{"compound": "clean Mo(110) surface", "system": "Cl atom (bonded to 3 Mo of the surface) of reacted AlMe2Cl (split into C2H6Al (on Mo) and Cl (on Mo)), 0.89 nm⁻² coverage", "method": "r2SCAN+rVV10", "remark": "other products may be lower", "closest Cl–Mo contact distance to the surface [Å]": 2.52, "longest Cl–Mo bond length to the surface [Å]": 2.56, "perpendicular height above the outermost heavy atom of the adsorbate-free substrate [Å]": 1.9}